According to HSE06, the point defect V_Pt in PtP2O6 in No. 53 (remark: further charges may be stable) has a transition level above valence band (-1/-2) of 1.06 eV and a transition level below conduction band (-1/-2) of 3.33 eV.